Calculated properties

reaction chain-C6* → 2 CCC* on Co/Si-terminated CoSi(100), chain-C6: a chain of bare carbon atoms | RPBE//rev-vdW-DF2 (remark: the barrier may be far too high, as the path may not begin at the reactant's lowest pose) | barrier height from the adsorbed reactant to the transition state: 2.07 eV